[TASK] TaPd2 (Immm, No. 71) (remark: not checked against measurements): specific Sharvin conductance, (111) plane = 0.865 ×10¹⁵ S/m², mean ballistic G/A, averaged over all planes = 0.776 ×10¹⁵ S/m²